Simulation summary

- GaN(0001) with 75% OH and 25% H₂O on the top-layer Ga sites, C atom (in C5H16NSi, which has no bond to the surface; bonded to 3 H and Si; C-Si 1.87 Å) of reacted SiMe3(NMe2) (turned into C5H16NSi (with H from the slab, with no bond to the surface)), adsorbed at an areal density of 0.95/nm²: r²SCAN on r²SCAN+rVV10 geometries (remark: the slab has an unscreened polarization field; the surface is metastable, as it has a lower form; other products may be lower) ground-state q_Bader(C) -0.74 e, Bader charge on C in the core-hole state, including the charge of the hole -1.38 e, Bader electrons gained by the adsorbate upon core-hole creation (overestimates the charge transfer) 0.07
- amorphous In-Zn oxide (In:Zn = 1:5), O atom (bonded to 1 In and 3 Zn; 3.69 Å from the defect) at two interstitial H from a split H2 (charge 0; as one H on metal and a hydroxyl; the metals nearest to either H are Zn at 1.6 Å, Zn at 2.4 Å, Zn at 2.5 Å, In at 2.6 Å and In at 2.7 Å): r2SCAN (remark: such values missed their lab check; a learned potential made the glass; includes a lasting rearrangement of the glass) oxygen-17 quadrupolar coupling C_Q 4.16 MHz, EFG asymmetry parameter η 0.58
- (2×1) reconstruction of clean Si(001), band of the symmetric Si-C stretch of CH bonded to three Si (mixed with the Si-P stretch of PH2 bonded to Si; one mode per cell) at the reacting site after the step PH3(g) → PH2* + H* (at the two atoms of one dimer (bare Si and bare C)), lateral cell size 2.4 nm²: PBEsol (remark: the product may have lower forms; less sure, as it couples to atoms that were held) harmonic frequency 474 1/cm
- V_O–Cl complex near the SiO₂/polar GaN interface, 0.7 Å into amorphous SiO₂ from interface 1 (Ga face, (0001), of GaN): HSE06 (remark: one site in one model; not checked against measurements) passivation reaction energy relative to Cl₂ molecules, with the Fermi level at GaN midgap (negative if exothermic) -2.78 eV, energy of passivation by HCl with release of 1/2 H₂ (exothermic if negative), Fermi level at mid-gap of GaN -1.80 eV
- a single Cu adatom on Pt(100): PBEsol (remark: the same calculation in r2SCAN+rVV10 missed its lab check on barriers) minimum activation energy for surface diffusion by hopping 0.853 eV, surface exchange barrier 0.922 eV
- amorphous Si₄₆N₃₂C₂₆H₂₈ (SiCN:H, [H] = 21 at.%), reaction Si-C + H2 → Si-H + H-C of one molecule with one Si-C bond, for one representative 1.9 Å Si–C bond, attacked Si coordinated by 3 N and 1 C, leaving C by 1 H and 3 Si, at 87°, 123° and 136° to the breaking bond: rev-vdW-DF2 on r²SCAN+rVV10 geometries (remark: the same calculation in r2SCAN+rVV10 missed its lab check on reaction energies; the glass is a bond-switching model; this glass's gap and easiest reactions may be those of defects) reaction energy ΔE referenced to the isolated molecule and the bare glass, negative if favorable 2.03 eV
- hydroxylated (-111) surface of monoclinic ZrO₂ with 4.5 bridging OH groups per nm², Zr atom (in C2H6NZr; bonded to N, and to 4 O of the surface) of the adsorbed product of the step O-H* + (O)2Zr(NMe2)2* → (O)3Zr(NMe2)* + HNMe2 (earlier: Zr(NMe2)4 binds at O-H and loses NMe2 as HNMe2, then the grafted group loses NMe2 as HNMe2 to another O-H), adsorbed at an areal density of 0.75/nm²: r²SCAN ΔSCF on r²SCAN+rVV10 geometries (remark: its lab check passed, but had no case like this; the product may have lower forms; less sure for a transition metal in a compound) Zr 3d5/2 binding energy shift relative to the substrate peak -1.12 eV, initial-state component of the Zr 3d5/2 binding energy shift with respect to the substrate line -1.33 eV, Zr 3d5/2 final-state shift vs. the substrate line 0.21 eV
- amorphous phase of In-Ga-Zn-O with 2:1:1 cation stoichiometry, O atom (neighbours Ga at 1.84 Å (which has 4 O), In at 2.15 Å (5 O), In at 2.16 Å (6 O); 3.11 Å from the defect) at an O vacancy with one H 2.1 Å away (charge -1; as H on metal; the missing O was bonded to 2 In and 1 Ga; the metals nearest to the vacant site are Ga at 1.5 Å, In at 1.7 Å, In at 2.3 Å, Ga at 3.8 Å and In at 3.9 Å): LAK on r²SCAN geometries (remark: such values missed their lab check; a learned potential made the glass; metals trap two of the electrons, and in HSE06 such forms are almost never as stable as charge +1) oxygen-17 quadrupolar coupling C_Q -3.84 MHz, EFG asymmetry parameter η 0.73
- BN in F-43m, Be on B's site next to Si on B's site, charge 0, atom: Si with 4 N at 1.65 to 1.69 Å, part of the defect: HSE06 ΔSCF on r²SCAN geometries (remark: such values missed their lab check; the frozen core may make Si's shifts 10 to 20% too large) Si 2p core-level shift with respect to Si_B in the +1 charge state -0.81 eV
- gas-phase abstraction Rh(EtCp)(chd) + CH3 → Rh(cyclo[C(CHCH3)CHCHCHCH])(chd) + CH4, chd: 1,3-cyclohexadiene: PW6B95-D3(BJ)//ωB97X-D3(BJ) (remark: the same calculation in ωB97M-V missed its lab check on activation energies) ΔH‡ (298 K, doublet path, vs. separated reactants) 25.2 kJ mol⁻¹
- amorphous In2O3, O atom (bonded to 4 In; 2.36 Å from the defect) at an O vacancy (charge 0; the missing O was bonded to 4 In; nearest metals In at 1.7 Å, In at 2.0 Å, In at 2.3 Å, In at 2.7 Å and In at 3.4 Å): HSE06 on r²SCAN geometries (remark: such values missed their lab check; a learned potential made the glass) oxygen-17 quadrupolar coupling C_Q 1.65 MHz
- fcc Ni, Sn-vacancy complex, most stable configuration on the diffusion path: PBEsol site-projected magnetic moment at the solute, μ_solute 0.0 μ_B, defect-induced change in total magnetic moment -3.3 μ_B
- the reaction Co(acac)2(g) + 2 SiH2Cl2(g) → CoSi2(s) + 2 CH3CCH(g) + 2 HCHO(g) + 2 CO(g) + H2(g) + 4 HCl(g), acac: acetylacetonate: ωB97M-V with measured sublimation enthalpies and rev-vdW-DF2's formation energy of the solid (remark: this method missed its lab check) heat of reaction at 298 K (ΔH) 8.82 eV
- perovskite-phase BaZrO₃ with 1 calcium substituted for zirconium and 1 oxygen vacancy for every 8 formula units, lowest-energy ordering sampled, stress-free Pm structure, pseudocubic axes labeled so that a ≤ b ≤ c: PBEsol on r²SCAN+rVV10 geometries (remark: not checked against measurements) mean Born effective charge Z*aa of Ca 2.16 e, average Z*bb(Ca) 3.04 e, average dynamical effective charge of calcium in the c direction 3.05 e, mean Born effective charge Z*aa of O -2.77 e, average Z*bb(O) -2.82 e, average dynamical effective charge of oxygen in the c direction -2.84 e
- reaction Rh(CH2CHCHCH2)(Cp)* → Rh(CH2CHCHCH)(Cp)* + H* on Rh(111) precovered with 12.7 H per nm², simulation cell of 1.57 nm² in the surface plane: harmonic transition-state theory on optB88-vdW//rev-vdW-DF2 (remark: the same calculation in rev-vdW-DF2 missed its lab check on clean surfaces' barriers; may be too fast, as any rise to the separated fragments isn't counted) base-10 logarithm of the reaction probability per incident gas molecule at 300 °C, if not blocked by the layer 0.0
- amorphous Ga-Zn oxide (Ga:Zn = 1:5), Zn atom (bonded to 4 O; 2.96 Å from the defect) at an O vacancy holding one H (charge -1; as H on metal; the missing O was bonded to 4 Zn; nearest metals Zn at 1.6 Å, Zn at 1.7 Å, Zn at 1.7 Å, Zn at 2.2 Å and Zn at 3.5 Å): r2SCAN (remark: such values missed their lab check; a learned potential made the glass; metals trap two of the electrons, and in HSE06 such forms are almost never as stable as charge +1) zinc-67 quadrupolar coupling C_Q 32.0 MHz, EFG asymmetry parameter η 0.25
- monoclinic HfO2 in P21/c, Lu on Hf's site next to Ti on Hf's site, charge +1, spin 1, about C1 symmetry, nucleus: O with 2 Hf at 2.00 to 2.13 Å and 1 Lu at 2.14 Å, 5.24 Å from the atom with the most spin: r²SCAN on HSE06 geometries (remark: in a test radical the isotropic part was over 25% off the all-electron value) isotropic hyperfine parameter a for ¹⁷O -6.95 MHz, ¹⁷O anisotropic hfi parameter (A∥ − a)/2 -5.56 MHz
- Si₂CN₄ in Aea2, no. 41, Ru substituting for C: DD-RSH-CAM minimum Ru–N interatomic distance in charge state -1 1.73 Å, Ru off-site displacement, q = -1 1.20 Å, minimum Ru–N interatomic distance in charge state -2 1.76 Å, Ru off-site displacement, q = -2 1.26 Å, minimum Ru–N interatomic distance in charge state -4 1.87 Å, Ru off-site displacement, q = -4 1.80 Å
- bare TiN(100) surface with no adsorbates, band of the antisymmetric deformation of CH3 bonded to Si (6 modes per cell) at the reacting site after the step SiMe3Cl → SiMe3* + Cl*, lateral cell size 1.2 nm²: r²SCAN+rVV10 (remark: not checked against measurements; the product may have lower forms) IR band intensity per simulation cell (electric field along the surface normal) 4.4 km/mol
- adsorbate-free Co (0001) facet, surface Co atom (bonded to 9 Co, and to N of the adsorbate; 0.2 Å above the adsorbate-free surface's top heavy atom) beside intact adsorbed NH3, adsorbed at an areal density of 1.19/nm²: RPBE ΔSCF on r²SCAN+rVV10 geometries (remark: its calibration, in a metal, may not carry over; about the mean of a spin-split line) BE(Co 2p3/2) relative to the Fermi edge with single-line experimental calibration 778.19 eV
- amorphous In-Ga-Zn oxide (In:Ga:Zn = 3:1:1), Ga atom (bonded to 5 O; to 4 O without the defect; 3.36 Å from the defect) at interstitial H (charge +1; as a hydroxyl; nearest metals Zn at 2.3 Å, In at 2.6 Å, In at 2.6 Å, In at 2.6 Å and In at 3.0 Å): HSE06 on r²SCAN geometries (remark: such values missed their lab check; a learned potential made the glass; the structure isn't a minimum in HSE06; includes a lasting rearrangement of the glass) C_Q(⁷¹Ga) 20.1 MHz
- AlN(10-10) passivated with one OH group on every outermost Al and one H atom on every outermost N, band of the rock of CH3 bonded to N (the 2nd highest in wavenumber of 3 such; 3 modes per cell) at the reacting site after the step O-H* + Hf(NMe2)4 → O-Hf(NMe2)3* + HNMe2, lateral cell size 0.9 nm²: rev-vdW-DF2 (remark: the product may have lower forms) harmonic freq. (intensity-weighted avg.) 1112 1/cm
- RhSi in Pnma, Ar trapped at a vacancy of Rh: r2SCAN (remark: not checked against measurements; the small cell strains the interstitial, raising its energy) log10 of the vacancy concentration per host atom required to trap 50% of the Ar at 100 °C -50.1, log10 of the vacancy concentration per host atom required to trap 50% of the Ar at 400 °C -27.9, log10 of the vacancy concentration per host atom required to trap 50% of the Ar at 800 °C -17.6
- amorphous phase of In-Ga-Zn-O with 1:4:1 cation stoichiometry, O atom (neighbours Ga at 1.82 Å (which has 3 O), Ga at 1.84 Å (4 O); 2.78 Å from the defect) at an O vacancy (charge 0; the missing O was bonded to 1 In and 2 Ga; nearest metals Ga at 1.6 Å, Ga at 1.7 Å, In at 2.0 Å, Ga at 3.0 Å and Ga at 3.3 Å): r²SCAN with a full core hole (remark: such values missed their lab check; a learned potential made the glass) O K-edge XAS onset shift vs. the same atom in the defect-free structure -0.77 eV, shift of the intensity-weighted mean energy of the O K-edge absorption vs. the same atom with the defect absent 0.14 eV